First-principles data

Calculations on CuFeO(PO4) [Pnma] with r²SCAN+U yield a theoretical least direct gap of 1.44 eV.

With PBE0, we obtain for Ba2SiO3(CN2) [P-62m] a theoretical least direct gap of 5.26 eV, a theoretical band gap with spin-orbit coupling of 5.25 eV, a density of 3.88 g/cm³ and an energy above competing phases of 4 meV/atom.

Calculations on VF3 [Cmcm] with HSE06 yield a theoretical least direct gap of 3.15 eV.

Calculations on Ti3TaFe2NiIrAs4 [Pmm2] with r2SCAN yield a theoretical least direct gap of 1.03 eV.